Relaxed structures from a DFT study of a Ga dangling bond (backed by three N) near the interface of SiO2 on the polar faces of GaN

They can include metastable forms and reference structures, such as a clean host or a free molecule. Learned potentials proposed many of the starting structures, and made any amorphous part.

A reaction's end (ClGa79H7N75O74Si33), relaxed in r2SCAN:
269
Lattice="11.4786 0 0 -0.4415 11.4701 0 0.483 -0.349 25.1699" pbc="T T T"
N 2.272 8.894 0.43
N 8.438 7.25 0.493
N 4.575 11.159 0.585
N 9.358 4.229 0.689
N 6.227 4.931 0.734
N 3.202 5.782 0.707
N 0.093 6.523 0.711
N 5.39 8.061 0.674
N 1.865 0.505 0.845
N 0.991 3.518 0.839
N 10.687 9.61 0.815
N 7.701 10.396 0.817
N 10.293 1.234 0.893
N 7.175 1.971 0.879
N 4.093 2.774 0.956
Ga 10.231 7.783 1.242
Ga 4.052 9.396 1.204
Ga 3.702 0.932 1.33
Ga 7.993 5.482 1.256
Ga 1.857 7.106 1.256
Ga 7.178 8.595 1.313
Ga 1.003 10.136 1.319
Ga 6.74 0.158 1.366
Ga 8.954 2.477 1.422
Ga 2.744 4.046 1.428
Ga 11.098 4.784 1.356
Ga 4.978 6.252 1.363
Ga 0.541 1.754 1.487
Ga 5.864 3.235 1.516
Ga 9.429 10.934 1.477
N 8.041 5.547 3.247
N 1.881 7.095 3.235
N 10.232 7.827 3.232
N 4.077 9.366 3.207
N 6.739 0.17 3.329
N 3.669 0.942 3.312
N 11.127 4.773 3.313
N 4.972 6.307 3.305
N 7.173 8.587 3.267
N 1.005 10.118 3.276
N 0.567 1.731 3.404
N 8.933 2.488 3.371
N 5.86 3.244 3.428
N 2.755 4.032 3.36
N 9.398 10.895 3.399
Ga 1.902 0.432 3.942
Ga 3.201 5.827 3.939
Ga 0.102 6.576 3.888
Ga 8.489 7.312 3.928
Ga 5.4 8.1 3.917
Ga 2.336 8.861 3.917
Ga 10.72 9.592 3.936
Ga 4.532 11.129 3.943
Ga 10.27 1.221 4.003
Ga 7.178 1.949 4.002
Ga 4.076 2.731 3.985
Ga 0.987 3.526 3.983
Ga 9.353 4.287 3.954
Ga 6.3 5.049 3.978
Ga 7.619 10.365 3.963
N 1.895 0.438 5.89
N 10.276 1.217 5.941
N 7.17 1.963 5.94
N 4.084 2.749 5.932
N 0.997 3.518 5.913
N 9.351 4.288 5.906
N 6.293 5.056 5.93
N 3.22 5.827 5.888
N 0.114 6.579 5.859
N 8.493 7.327 5.892
N 5.421 8.098 5.895
N 2.346 8.868 5.88
N 10.73 9.614 5.889
N 7.625 10.372 5.92
N 4.542 11.137 5.907
Ga 3.655 0.95 6.528
Ga 0.581 1.72 6.534
Ga 8.936 2.489 6.544
Ga 2.761 4.051 6.527
Ga 11.133 4.785 6.496
Ga 1.886 7.086 6.506
Ga 10.257 7.844 6.523
Ga 1.014 10.134 6.529
Ga 9.4 10.887 6.538
Ga 6.749 0.179 6.567
Ga 5.862 3.265 6.559
Ga 8.045 5.563 6.592
Ga 4.974 6.324 6.578
Ga 7.182 8.598 6.573
Ga 4.106 9.361 6.56
N 11.127 4.764 8.427
N 6.763 0.187 8.524
N 3.666 0.968 8.471
N 0.605 1.719 8.478
N 8.931 2.475 8.476
N 5.869 3.278 8.512
N 2.758 4.079 8.463
N 1.892 7.09 8.453
N 10.253 7.858 8.477
N 7.196 8.605 8.546
N 4.123 9.363 8.539
N 1.03 10.148 8.487
N 9.42 10.893 8.486
N 8.035 5.566 8.561
N 4.98 6.325 8.559
Ga 0.106 6.55 9.001
Ga 10.296 1.23 9.077
Ga 4.069 2.784 9.058
Ga 1.002 3.526 9.083
Ga 9.37 4.249 9.11
Ga 2.327 8.859 9.105
Ga 10.751 9.633 9.133
Ga 4.545 11.186 9.118
Ga 1.926 0.453 9.155
Ga 7.177 1.986 9.161
Ga 3.2 5.834 9.18
Ga 8.518 7.339 9.214
Ga 5.457 8.085 9.219
Ga 7.671 10.395 9.177
Ga 6.273 5.036 9.253
N 4.019 2.833 10.948
N 0.097 6.522 10.893
N 10.334 1.253 10.992
N 0.992 3.533 11.019
N 9.35 4.209 11.024
N 1.971 0.467 11.139
N 7.149 1.984 11.123
N 2.352 8.857 11.079
N 10.815 9.625 11.096
N 7.735 10.418 11.121
N 4.533 11.202 11.091
N 3.173 5.882 11.158
N 8.542 7.337 11.222
N 5.474 8.111 11.249
N 6.23 5.022 11.278
Ga 4.116 9.407 11.502
Ga 0.604 1.755 11.595
Ga 11.112 4.769 11.588
Ga 1.768 7.101 11.629
Ga 10.374 7.827 11.636
Ga 6.789 0.188 11.745
Ga 3.746 1.1 11.726
Ga 8.957 2.44 11.736
Ga 5.745 3.164 11.746
Ga 9.532 10.951 11.7
Ga 2.721 4.062 11.76
Ga 8.072 5.485 11.766
Ga 1.082 10.154 11.832
Ga 7.27 8.676 11.915
Ga 4.915 6.332 11.971
O 4.867 2.029 13.207
H 2.697 4.013 13.284
O 10.65 -0.148 13.384
O 11.067 4.95 13.382
O 1.178 1.735 13.492
O 8.942 1.893 13.475
O 8.387 5.169 13.502
Cl 0.334 7.692 13.496
O 1.677 10.194 13.547
O 6.08 11.195 13.451
O 7.396 8.932 13.72
O 4.743 6.336 13.792
H 0.881 0.895 13.895
H 1.049 2.445 14.167
Si 9.691 0.757 14.349
Si 9.776 5.196 14.306
Si 6.952 10.303 14.475
O 3.069 8.092 14.721
Si 4.948 2.396 14.815
O 6.11 3.551 14.862
Si 2.363 9.571 14.868
O 8.221 11.174 15.018
Si 3.845 6.689 15.087
O 3.52 10.665 15.072
O 9.761 6.579 15.211
O 3.491 2.948 15.294
O 2.704 5.508 15.307
O 9.835 4.012 15.389
O 10.614 1.485 15.494
O 0.91 3.387 15.681
O 5.399 1.188 15.789
O 5.98 10.129 15.771
Si 2.431 4.017 15.904
O 7.422 5.732 15.981
Si 10.827 2.984 16.095
Si 4.7 11.073 16.072
Si 6.797 4.227 16.175
O 1.418 9.519 16.17
Si 8.635 6.789 16.352
O 4.704 6.813 16.499
O 8.299 8.381 16.562
O 7.807 3.167 16.86
O 10.46 9.904 16.892
O 5.557 4.443 17.207
O 2.568 4.079 17.485
Si 0.477 9.593 17.464
Si 8.983 9.552 17.475
O 4.179 10.8 17.569
O 10.342 3.033 17.655
O 8.01 10.828 17.743
Si 5.247 5.928 17.788
O 9.152 6.333 17.824
Si 8.771 3.063 18.168
O 0.526 8.182 18.288
O 0.974 10.796 18.457
O 6.609 6.372 18.608
Si 2.727 4.848 18.881
O 4.05 5.791 18.864
O 8.494 1.696 18.962
Si 8.14 5.904 19.023
O 9.326 9.058 18.991
Si 4.826 -0.206 19.1
Si 7.952 0.184 19.066
O 1.44 5.79 19.125
O 6.371 0.19 19.246
O 8.359 4.294 19.154
O 3.97 1.15 19.336
Si 0.969 7.271 19.563
O 2.861 3.647 19.934
Si 1.168 -0.166 19.99
O 3.962 10.012 20.053
O 1.605 1.372 20.27
Si 3.074 2.097 20.305
O 2.236 7.986 20.264
Si 9.425 10.007 20.315
O 10.646 11.064 20.312
O 8.577 6.601 20.412
O 8.103 10.92 20.389
O 11.215 7.041 20.608
Si 2.796 9.337 20.956
O 1.582 10.406 21.023
Si 9.764 7.304 21.265
O 9.564 8.9 21.463
O 3.88 2.223 21.698
O 5.319 0.076 22.312
O 3.194 8.941 22.482
Si 4.798 1.507 22.803
O 9.627 6.726 22.799
O 5.717 8.993 23.384
O 4.896 4.5 23.495
O 11.05 4.607 23.531
O 2.307 5.088 23.548
O 1.065 7.686 23.518
O 6.019 2.269 23.56
O 9.756 2.257 23.607
O 8.34 4.435 23.62
O 6.956 6.597 23.643
O 1.107 1.234 23.723
O 7.771 -0.216 23.777
O 4.263 6.943 23.79
Si 2.239 8.734 23.792
O 8.325 8.668 23.788
Ga 5.583 10.734 23.753
O 9.899 10.69 23.8
Ga 0.735 5.928 23.921
Si 8.513 7.081 23.918
O 1.6 10.238 23.868
O 3.687 1.047 23.962
Si 9.77 3.797 24.035
Ga 6.581 4.037 23.954
Ga 10.84 0.929 24.089
Si 3.758 5.42 24.08
Si 5.719 7.596 24.072
Si 8.432 10.202 24.213
Si 2.287 0.312 24.257
H 7.629 1.593 25.023
H 1.482 3.119 24.985
H 11.12 9.381 24.968
H 4.66 2.455 25.111

A reaction's end (ClGa79H7N75O74Si33), relaxed in r2SCAN:
269
Lattice="11.4786 0 0 -0.4415 11.4701 0 0.483 -0.349 25.1699" pbc="T T T"
N 2.281 8.888 0.435
N 8.439 7.23 0.511
N 4.573 11.143 0.595
N 9.361 4.212 0.695
N 6.229 4.911 0.74
N 3.202 5.767 0.707
N 0.098 6.513 0.706
N 5.39 8.042 0.68
N 1.87 0.495 0.84
N 0.989 3.5 0.842
N 10.688 9.593 0.823
N 7.701 10.383 0.839
N 10.294 1.217 0.901
N 7.177 1.954 0.891
N 4.087 2.751 0.957
Ga 10.233 7.764 1.25
Ga 4.052 9.378 1.213
Ga 3.698 0.911 1.344
Ga 7.994 5.46 1.263
Ga 1.859 7.095 1.257
Ga 7.178 8.577 1.32
Ga 1.006 10.124 1.316
Ga 6.737 0.141 1.376
Ga 8.957 2.46 1.43
Ga 2.742 4.027 1.426
Ga 11.103 4.771 1.353
Ga 4.977 6.232 1.365
Ga 0.544 1.735 1.495
Ga 5.858 3.213 1.515
Ga 9.434 10.918 1.489
N 1.875 7.071 3.242
N 10.23 7.799 3.239
N 4.067 9.341 3.214
N 6.728 0.142 3.337
N 3.656 0.912 3.325
N 11.126 4.747 3.312
N 8.037 5.517 3.251
N 4.963 6.279 3.306
N 7.167 8.559 3.273
N 0.999 10.095 3.277
N 0.562 1.7 3.415
N 8.931 2.459 3.382
N 5.845 3.212 3.429
N 2.744 4.001 3.36
N 9.396 10.868 3.412
Ga 3.192 5.793 3.941
Ga 0.098 6.545 3.899
Ga 8.484 7.283 3.928
Ga 5.39 8.073 3.914
Ga 2.325 8.838 3.926
Ga 10.72 9.563 3.942
Ga 1.889 0.399 3.962
Ga 10.268 1.192 4.02
Ga 7.169 1.921 4
Ga 4.06 2.701 3.993
Ga 0.978 3.497 3.99
Ga 9.354 4.261 3.955
Ga 6.293 5.018 3.97
Ga 7.613 10.338 3.963
Ga 4.521 11.101 3.954
N 1.872 0.393 5.918
N 7.153 1.927 5.936
N 4.054 2.704 5.945
N 0.977 3.475 5.923
N 9.351 4.257 5.906
N 6.282 5.015 5.916
N 3.205 5.777 5.889
N 0.105 6.537 5.874
N 8.482 7.291 5.891
N 5.401 8.067 5.886
N 2.326 8.841 5.891
N 10.727 9.572 5.896
N 7.614 10.339 5.918
N 4.522 11.102 5.919
N 10.268 1.177 5.966
Ga 8.918 2.464 6.53
Ga 5.837 3.227 6.543
Ga 2.729 4.005 6.55
Ga 11.128 4.744 6.523
Ga 1.884 7.051 6.504
Ga 10.246 7.805 6.529
Ga 9.394 10.833 6.541
Ga 6.733 0.141 6.561
Ga 3.629 0.903 6.552
Ga 0.575 1.686 6.566
Ga 8.033 5.52 6.578
Ga 4.964 6.286 6.556
Ga 7.165 8.562 6.556
Ga 4.087 9.324 6.568
Ga 0.993 10.093 6.576
N 1.908 7.046 8.44
N 6.74 0.143 8.519
N 3.62 0.899 8.505
N 0.591 1.674 8.527
N 8.902 2.455 8.456
N 5.824 3.229 8.488
N 2.7 4.01 8.493
N 11.124 4.72 8.467
N 8.013 5.51 8.54
N 4.973 6.281 8.518
N 10.235 7.806 8.482
N 7.172 8.568 8.519
N 4.098 9.32 8.548
N 9.416 10.817 8.492
N 0.995 10.093 8.561
Ga 10.25 1.179 9.014
Ga 0.126 6.526 8.991
Ga 7.144 1.952 9.124
Ga 4.033 2.724 9.056
Ga 9.355 4.223 9.118
Ga 2.311 8.798 9.148
Ga 4.524 11.134 9.128
Ga 1.887 0.398 9.238
Ga 0.956 3.467 9.19
Ga 6.243 4.985 9.217
Ga 3.209 5.767 9.159
Ga 8.479 7.288 9.18
Ga 5.439 8.036 9.193
Ga 10.722 9.547 9.211
Ga 7.653 10.348 9.158
N 10.218 1.189 10.89
N 3.974 2.744 10.937
N 0.178 6.541 10.858
N 9.345 4.206 11.048
N 7.106 1.957 11.073
N 3.237 5.753 11.09
N 8.456 7.269 11.149
N 2.345 8.783 11.124
N 7.72 10.374 11.104
N 4.514 11.145 11.114
N 0.884 3.442 11.222
N 6.188 4.95 11.219
N 5.465 8.061 11.207
N 1.911 0.397 11.306
N 10.763 9.488 11.259
Ga 4.108 9.339 11.494
Ga 11.088 4.862 11.626
Ga 6.783 0.163 11.7
Ga 0.415 1.576 11.716
Ga 8.903 2.425 11.656
Ga 5.701 3.117 11.717
Ga 7.989 5.437 11.736
Ga 1.872 6.968 11.675
Ga 10.284 7.601 11.67
Ga 9.514 10.916 11.676
Ga 3.733 1.044 11.752
Ga 2.71 3.984 11.785
Ga 4.928 6.279 11.941
Ga 7.247 8.627 11.873
Ga 1.063 10.029 11.958
O 10.418 6.075 12.981
O 10.959 0.337 13.181
O 4.865 2.027 13.208
H 2.811 3.855 13.302
O 6.65 -0.154 13.444
O 8.922 1.991 13.416
O 1.488 6.379 13.356
O 8.053 5.164 13.523
O 7.422 8.955 13.66
O 1.476 9.672 13.687
H 2.205 5.888 13.783
O 4.894 6.496 13.765
Si 9.821 0.948 14.248
Si 9.448 5.571 14.198
Si 7.085 10.364 14.397
Si 4.94 2.377 14.822
H 0.828 6.635 14.813
O 8.504 11.138 14.752
O 5.998 3.62 14.912
O 10.109 4.303 14.932
O 3.19 8.042 14.979
Si 2.397 9.459 14.985
O 3.563 10.607 14.958
Si 4.064 6.69 15.142
O 9.365 6.895 15.114
O 3.092 5.36 15.237
O 10.592 1.732 15.43
O 3.478 2.788 15.383
O 1 3.539 15.593
O 5.464 1.161 15.734
O 6.115 10.21 15.702
Si 10.905 3.266 15.884
Si 2.526 3.989 15.915
Si 4.753 11.048 15.98
O 7.309 5.806 16.057
Cl 0.566 6.645 16.127
Si 6.742 4.274 16.198
O 1.565 9.624 16.349
Si 8.433 6.96 16.41
O 4.865 6.801 16.573
O 7.898 3.272 16.706
O 8.138 8.538 16.682
O 10.498 9.851 16.873
O 10.374 3.387 17.428
O 5.609 4.411 17.358
O 2.585 4.167 17.493
Si 9.011 9.646 17.5
Si 0.502 9.655 17.54
O 4.258 10.794 17.498
O 8.114 10.984 17.682
O 9.115 6.474 17.799
Si 5.301 5.922 17.893
Si 8.856 3.207 18.026
O 0.564 8.326 18.48
O 0.879 10.929 18.494
O 6.634 6.412 18.72
O 8.629 1.826 18.819
Si 2.737 4.899 18.909
O 4.065 5.838 18.921
Si 4.894 -0.156 19.023
Si 8.026 0.337 18.991
Si 8.188 5.975 19.04
O 9.352 9.195 19.024
O 6.431 0.328 19.138
O 8.41 4.368 19.074
O 1.466 5.851 19.218
O 3.981 1.166 19.272
Si 1.046 7.348 19.675
O 2.897 3.671 19.928
O 4.06 10.074 20.021
Si 1.19 -0.105 20.055
O 1.65 1.423 20.331
Si 3.128 2.12 20.283
O 2.366 8.014 20.328
O 8.148 11.094 20.342
O 8.679 6.627 20.425
Si 9.43 10.114 20.366
O 10.695 11.111 20.488
O 11.293 7.159 20.734
Si 2.908 9.402 20.96
O 1.678 10.449 21.004
Si 9.804 7.382 21.312
O 9.488 8.963 21.487
O 3.979 2.231 21.652
O 5.353 0.066 22.319
O 3.263 9.021 22.51
Si 4.829 1.5 22.796
O 9.658 6.766 22.832
O 5.744 8.978 23.394
O 4.909 4.497 23.497
O 11.055 4.604 23.537
O 2.315 5.063 23.549
O 1.13 7.67 23.494
O 9.758 2.249 23.612
O 6.035 2.26 23.579
O 8.352 4.439 23.626
O 1.103 1.226 23.728
O 6.964 6.582 23.65
O 7.774 -0.226 23.8
O 4.264 6.937 23.789
Si 2.274 8.742 23.784
O 8.318 8.655 23.828
Ga 5.587 10.716 23.767
O 9.899 10.675 23.819
O 3.682 1.046 23.925
Ga 0.75 5.923 23.911
Si 8.518 7.069 23.939
O 1.588 10.227 23.873
Si 9.779 3.789 24.039
Ga 6.592 4.029 23.96
Ga 10.839 0.916 24.095
Si 3.763 5.408 24.078
Si 5.725 7.58 24.078
Si 2.29 0.305 24.248
Si 8.432 10.19 24.237
H 7.631 1.573 25.034
H 1.479 3.095 24.988
H 11.118 9.367 24.976
H 4.653 2.425 25.111

A reaction's end (ClGa79H7N75O74Si33), relaxed in r2SCAN:
269
Lattice="11.4786 0 0 -0.4415 11.4701 0 0.483 -0.349 25.1699" pbc="T T T"
N 2.249 8.879 0.423
N 8.421 7.242 0.494
N 4.55 11.136 0.585
N 9.326 4.216 0.691
N 6.204 4.915 0.733
N 3.176 5.767 0.702
N 0.067 6.51 0.704
N 5.372 8.037 0.669
N 1.829 0.483 0.844
N 0.959 3.502 0.84
N 10.66 9.594 0.814
N 7.674 10.373 0.804
N 10.262 1.222 0.898
N 7.143 1.954 0.884
N 4.057 2.762 0.96
Ga 10.204 7.767 1.245
Ga 4.025 9.372 1.2
Ga 3.67 0.915 1.321
Ga 7.964 5.471 1.258
Ga 1.829 7.089 1.253
Ga 7.153 8.576 1.313
Ga 0.974 10.116 1.319
Ga 6.713 0.137 1.363
Ga 8.92 2.464 1.425
Ga 2.709 4.034 1.433
Ga 11.068 4.77 1.352
Ga 4.948 6.234 1.362
Ga 0.511 1.737 1.492
Ga 5.829 3.22 1.517
Ga 9.399 10.918 1.474
N 7.993 5.534 3.249
N 1.834 7.075 3.236
N 10.185 7.808 3.231
N 4.028 9.346 3.203
N 6.691 0.153 3.323
N 3.622 0.927 3.306
N 11.081 4.758 3.308
N 4.922 6.288 3.303
N 7.126 8.57 3.264
N 0.96 10.1 3.275
N 0.521 1.716 3.409
N 8.884 2.474 3.375
N 5.807 3.229 3.429
N 2.704 4.015 3.365
N 9.349 10.878 3.398
Ga 1.857 0.415 3.94
Ga 3.153 5.808 3.949
Ga 0.053 6.557 3.893
Ga 8.44 7.299 3.931
Ga 5.35 8.08 3.913
Ga 2.286 8.839 3.92
Ga 10.673 9.573 3.931
Ga 4.481 11.113 3.938
Ga 10.221 1.205 4
Ga 7.123 1.932 3.998
Ga 4.023 2.713 3.99
Ga 0.935 3.514 3.99
Ga 9.309 4.277 3.953
Ga 6.248 5.034 3.98
Ga 7.566 10.348 3.961
N 1.835 0.422 5.889
N 10.21 1.199 5.941
N 7.095 1.948 5.935
N 4.012 2.728 5.941
N 0.927 3.505 5.922
N 9.296 4.283 5.904
N 6.223 5.042 5.931
N 3.155 5.802 5.9
N 0.044 6.557 5.862
N 8.424 7.318 5.896
N 5.35 8.078 5.885
N 2.277 8.842 5.882
N 10.667 9.591 5.881
N 7.551 10.355 5.916
N 4.473 11.123 5.902
Ga 3.59 0.928 6.545
Ga 0.521 1.703 6.527
Ga 8.862 2.487 6.516
Ga 2.688 4.027 6.548
Ga 11.072 4.773 6.529
Ga 1.811 7.055 6.515
Ga 10.192 7.824 6.53
Ga 4.041 9.345 6.55
Ga 0.946 10.119 6.521
Ga 9.332 10.858 6.517
Ga 6.674 0.164 6.567
Ga 5.788 3.253 6.56
Ga 7.976 5.548 6.583
Ga 4.905 6.313 6.592
Ga 7.099 8.582 6.576
N 8.836 2.486 8.439
N 6.673 0.174 8.528
N 3.585 0.94 8.5
N 0.525 1.693 8.474
N 5.777 3.271 8.513
N 2.662 4.039 8.489
N 11.06 4.754 8.474
N 7.95 5.552 8.542
N 1.796 7.043 8.457
N 10.165 7.843 8.486
N 7.078 8.595 8.549
N 4.037 9.351 8.511
N 0.948 10.137 8.477
N 9.339 10.857 8.462
N 4.895 6.32 8.576
Ga 10.187 1.216 8.981
Ga 7.092 1.981 9.139
Ga 3.988 2.762 9.078
Ga 0.912 3.479 9.135
Ga 9.284 4.25 9.107
Ga 0.012 6.553 9.071
Ga 2.25 8.824 9.061
Ga 10.682 9.611 9.129
Ga 4.459 11.14 9.149
Ga 1.837 0.433 9.165
Ga 3.12 5.796 9.194
Ga 8.406 7.328 9.193
Ga 7.587 10.379 9.153
Ga 6.195 5.03 9.256
Ga 5.326 8.095 9.264
N 10.158 1.243 10.861
N 3.94 2.808 10.975
N 9.259 4.227 11.025
N -0.034 6.555 10.991
N 2.236 8.788 10.96
N 7.066 1.986 11.095
N 0.866 3.425 11.1
N 10.755 9.625 11.116
N 7.66 10.409 11.109
N 4.444 11.161 11.132
N 1.877 0.446 11.215
N 3.097 5.801 11.157
N 8.378 7.34 11.161
N 6.164 5.013 11.281
N 5.294 8.144 11.312
Ga 0.384 1.605 11.636
Ga 11.027 4.752 11.604
Ga 1.721 7.049 11.644
Ga 9.478 10.973 11.61
Ga 6.705 0.191 11.699
Ga 3.682 1.078 11.699
Ga 8.861 2.454 11.673
Ga 10.185 7.85 11.685
Ga 3.862 9.42 11.737
Ga 5.675 3.168 11.758
Ga 2.615 4.002 11.811
Ga 7.993 5.5 11.784
Ga 7.11 8.672 11.847
Ga 1.077 10.084 11.804
Ga 4.833 6.308 11.976
O 11.027 0.336 13.113
O 4.943 2.116 13.245
H 2.589 3.911 13.335
O 2.395 9.909 13.272
O 9.07 2.06 13.446
O 11.057 4.96 13.384
O 6.649 -0.098 13.462
O 8.412 5.335 13.534
O 9.856 8.404 13.511
Cl 1.136 7.33 13.735
H 8.87 8.627 13.684
O 7.402 9.011 13.674
O 4.855 6.284 13.806
Si 9.942 0.952 14.224
Si 9.799 5.189 14.327
H 10.106 7.789 14.254
Si 7.112 10.459 14.408
O 8.577 11.153 14.684
Si 5.048 2.474 14.848
Si 2.704 9.528 14.875
O 6.224 3.612 14.95
O 3.577 8.182 15.043
Si 4.119 6.654 15.196
O 3.671 10.779 15.16
O 3.58 2.989 15.305
O 9.907 6.566 15.288
O 9.877 4.026 15.427
O 10.78 1.579 15.459
O 2.915 5.563 15.454
O 5.527 1.297 15.85
O 1.004 3.585 15.785
O 6.244 10.343 15.775
Si 2.556 4.061 15.963
O 1.507 9.535 15.972
Si 10.975 3.067 16.101
O 7.629 5.637 16.115
Si 4.891 11.181 16.119
Si 6.96 4.144 16.295
Si 8.792 6.731 16.471
O 5.047 6.689 16.561
O 8.436 8.328 16.602
O 7.965 3.043 16.921
O 10.601 9.832 16.857
O 5.786 4.339 17.401
Si 0.655 9.561 17.353
O 2.794 4.032 17.54
Si 9.147 9.502 17.502
O 4.417 10.824 17.613
O 10.507 3.044 17.669
O 8.201 10.802 17.758
Si 5.468 5.85 17.904
O 9.357 6.318 17.927
Si 8.959 3.008 18.212
O 0.73 8.162 18.206
O 1.157 10.766 18.343
O 6.813 6.331 18.723
Si 2.9 4.843 18.912
O 4.225 5.788 18.931
O 8.739 1.643 19.026
O 9.494 8.995 19.005
Si 8.15 0.15 19.102
O 1.609 5.794 19.108
Si 8.337 5.853 19.114
Si 5.025 -0.199 19.156
O 8.542 4.242 19.195
O 6.572 0.197 19.307
O 4.165 1.155 19.393
Si 1.13 7.276 19.526
Si 1.329 -0.17 19.869
O 3.009 3.662 19.986
O 1.725 1.381 20.117
O 4.146 10.001 20.081
O 2.38 8.013 20.234
O 10.814 11.035 20.202
Si 3.188 2.095 20.294
Si 9.615 9.963 20.315
O 8.281 10.851 20.413
O 8.766 6.552 20.498
O 11.381 7.041 20.589
Si 2.933 9.356 20.948
O 1.744 10.452 20.942
Si 9.954 7.29 21.315
O 9.786 8.892 21.489
O 3.87 2.19 21.749
O 5.322 0.056 22.328
O 3.226 8.955 22.499
Si 4.798 1.478 22.839
O 9.743 6.74 22.86
O 5.74 8.968 23.38
O 4.888 4.477 23.497
O 11.058 4.558 23.542
O 2.298 5.076 23.539
O 1.081 7.66 23.488
O 6.014 2.247 23.594
O 9.724 2.238 23.611
O 8.334 4.43 23.607
O 6.984 6.591 23.631
O 1.093 1.225 23.722
O 8.352 8.66 23.747
O 7.759 -0.229 23.774
O 4.274 6.919 23.778
Si 2.233 8.726 23.779
O 1.571 10.221 23.846
Ga 5.576 10.702 23.766
O 9.891 10.687 23.802
Ga 0.722 5.908 23.917
Si 8.543 7.077 23.912
O 3.681 1.004 23.987
Si 9.755 3.778 24.036
Ga 6.575 4.022 23.959
Ga 10.825 0.924 24.096
Si 3.748 5.402 24.073
Si 5.729 7.569 24.065
Si 8.423 10.189 24.202
Si 2.263 0.29 24.256
H 7.593 1.579 25.027
H 1.451 3.101 24.986
H 11.092 9.366 24.967
H 4.625 2.454 25.117
